With PBEsol, we obtain for RhFeMnGe (space group F$\bar{4}$3m) (biaxial ε$_{∥}$ = -0.8%, (111) plane) an a-axis lattice constant of 5.801 Å, a density of 9.743 g/cc, an average nearest-neighbour interatomic distance of 2.502 Å, a d$_{min}$(Fe–first shell) of 2.500 Å, a longest Fe bond length in the first coordination shell of 2.547 Å and a perpendicular strain ε$_{⊥}$ along the (111) normal of 0.645 %. Calculations on TiMo3S6Te2 (space group P3m1) with r2SCAN+D3(BJ) yield an a-axis lattice constant of 3.297 Å, a lattice constant c of 25.18 Å, a density of 5.487 g/cc, an average nearest-neighbour interatomic distance of 2.466 Å, a d$_{min}$(Te–first shell) of 2.702 Å and a longest Te bond length in the first coordination shell of 2.707 Å.